Calculated properties

## Si: the Si(001) surface with 1 Ga and 3 H added, structure 1bc3eb
PBEsol results
energy from the start: 0.48 eV

## HfO2: monoclinic HfO2 with 2 C and 1 N added, and 1 O removed, in charge state +1, structure 098eb8
r2SCAN results
energy from the start: -2.43 eV